Within r²SCAN, C14H12N2O4SZn (P-1) is found to have a r2SCAN gap without the coupling of 2.79 eV. Within r²SCAN, PbAlAtO6 (P312) is found to have a r2SCAN gap without the coupling of 0.58 eV.